Q: What does HSE06-D3(BJ)//r²SCAN+rVV10 give for the reaction Si-H* + PCl3 → Si-PCl2* + HCl on H–Si(110) (every top-layer Si singly H-terminated) (1.25 nm² of surface per supercell) (remark: r2SCAN+rVV10 missed its lab check on barriers)?
A: The E_a from the adsorbed state is 2.16 eV and the energy of the transition state with respect to the separated reactants is 1.75 eV.

Q: What does optB88-vdW//rev-vdW-DF2 give for CH3C(O)CC(CH2)O* on Ir(211) (remark: the same calculation in rev-vdW-DF2 missed its lab check)?
A: The energy of formation from CH4(g), H2O(g) and H2(g) is 4.17 eV.

Task: estimate the ωB97X-D3(BJ) result for gaseous SiF(NMe2)3⁺ (doublet, cation of: tris(dimethylamino)fluorosilane).
Answer: minimum Hirshfeld-partitioned net spin population of an N(CH₃)₂ ligand 0.00 and highest net Hirshfeld spin carried by any one N(CH3)2 ligand 0.48

Task: estimate the RPBE on rescaled r²SCAN geometries result for interstitial B in Ni3Si (Pm-3m) (most stable site, B next to 6 Ni, B taken from B2H6 with release of H2) (remark: not checked against measurements).
Answer: energy of solution ΔE_sol (ZPE not included) 0.91 eV and solution energy including r2SCAN zero-point energy 0.62 eV

Task: estimate the LAK on r²SCAN geometries result for an O atom (bonded to 1 In and 2 Ga at 1.85 to 2.28 Å) in non-crystalline In–Ga–Zn oxide with [In]:[Ga]:[Zn] = 1:3:2 (pristine, quenched model 4) (remark: such values missed their lab check; a learned potential made the glass).
Answer: ¹⁷O quadrupole coupling constant (C_Q) 4.74 MHz

Task: estimate the CCSD(T)//ωB97X-D3(BJ) result for gaseous [AlMe2Cl]2 (name: chlorodimethylaluminium dimer) (remark: not checked against measurements).
Answer: electron affinity (adiabatic, anion rearranged) 0.58 eV and VDE of the anion after isomerisation 3.40 eV

Task: estimate the rev-vdW-DF2 result for the cyclo-C(CHCH2)CHCHCHCH adsorption structure on Ru(10-11).
Answer: nearest surface Ru distance from adsorbate C 2.12 Å and longest carbon-carbon bond length in the adsorbate 1.48 Å

Q: What does optB88-vdW//rev-vdW-DF2 give for CH2C on δ-Ni2Si(100), Ni-terminated, in the b < a < c axis setting (remark: the same calculation in rev-vdW-DF2 missed its lab check)?
A: The formation energy ΔE_f with respect to gaseous CH4 and H2 is 2.43 eV.

Q: What does r²SCAN-D4/SMD//B3LYP-D4 give for the aqueous-phase reaction of HF2⁻ with SiH2(OH)-SiH2OH (Si cluster model) that breaks the Si-Si bond (extra explicit waters: 3, etchant: 1 M, mechanism: associative) (remark: this method missed its lab check; the change with temperature is unreliable)?
A: The log10 of the per-bond transition state theory rate in s⁻¹ at 80 °C in 1 M etchant is 2.0.

Task: estimate the r²SCAN+rVV10 result for acetic acid adsorbed on Mo(110), with half a layer of O in threefold hollows (2×1) (associative (non-dissociative) adsorption at 0.89 nm⁻²).
Answer: Q_Bader(adsorbate), net 0.03 e and work function change upon adsorption -0.94 eV

Q: What does DD-RSH-CAM give for interstitial Pt in ZrO2 (Pca21) (remark: a lower state may be missing; the guest may have taken a host atom's site; spin-orbit coupling matters here, and is left out; less sure for a partly filled d or f shell; the carriers may be the host's own; a charge may not be stable; this method missed its lab check)?
A: The E(-2/-4) - E_VBM is 5.80 eV and the E_CBM - E(-2/-4) is 0.67 eV.

Q: What does r2SCAN give for one N atom replacing one O atom in amorphous Ga-Zn oxide (Ga:Zn atomic ratio 1:2) (n-type limit (E_F at the CBM), ½N2 and ½O2 reservoirs, O site with pre-defect bonds to Zn of 1.95, 1.97, 2.00 and 2.02 Å) (remark: a learned potential made the glass; not checked against measurements, and a related check on crystals missed; a single hole may be bound too weakly; one site in one model)?
A: The defect formation energy E^f[X^q] for q = 0 is 4.27 eV.

Task: estimate the PBEsol ΔSCF on r²SCAN+rVV10 geometries result for a Br atom (bonded to Al; accepting an H bond from O; one of 3 alike) of intact adsorbed AlBr3 on hydroxylated alpha-phase Al2O3 (0001) with 15.3 × 10¹⁴ bridging OH groups per cm² (areal coverage of 0.73 per square nanometer) (remark: its lab check passed, but had no case like this).
Answer: Br 3d5/2 BE (vs. E_vac of the adsorbate-free surface, one-point calibration to experiment) 72.33 eV

Q: What does PBEsol on rescaled r²SCAN geometries give for a pair of substitutional Cl and P atoms on the Cu sublattice of copper (Cu) (Fm-3m, #225) (cell with 108 lattice sites, actual separation 3.65 Å, nominal site separation 3.57 Å, 4 mutual host neighbours) (remark: the same calculation in r2SCAN missed its lab check on indium's pairs in Cu and Ag)?
A: The binding energy (positive for attraction) is 0.105 eV.

Q: What does transition-state theory on ωB97M-V//r²SCAN+rVV10 give for the reaction [CHO2]* + HfCp(NMe2)3 → NMe2* + [CHO2]Hf(C5H5)(NMe2)2 (HfCp(NMe2)3 = (cyclopentadienyl)tris(dimethylamido)hafnium) at a full inhibitor layer of HCOOH (bound by HCOOH + OH* → CHO2* + H2O; 4.1 per nm²), less one molecule per cell, on amorphous SiO2 with 4.1×10¹⁴ OH/cm² (1.45 nm² supercell, gas pressure 10 Pa) (remark: not checked against measurements; from a constrained structure, not a true saddle; one patch of a glass that a learned potential made; the slab has a lower form; with estimated vibrations)?
A: The decadic logarithm of the rate coefficient in s⁻¹ for reaction out of the adsorbed state at 250 °C is 3.4.

Task: estimate the r²SCAN+rVV10 result for the reaction AlBr* + 2 F* → Al vacancy + AlF2Br(g) at a top Al atom (originally bonded to 5 F) on alpha-AlF3 (01-12), 5-fold coordinated site (periodic surface cell, 1.92 nm² in area) (remark: not checked against measurements; a state may be metastable).
Answer: E_des of the etch product 4.86 eV